DFT results

Task: estimate the PBEsol result for Ti$_\text{Cd}$ in stannite copper cadmium tin sulphide (1 in 4) (remark: doubtful).
Answer: total spin magnetic moment of the cell 0.296 μB and highest spin magnetic moment among all atomic sites 0.124 μB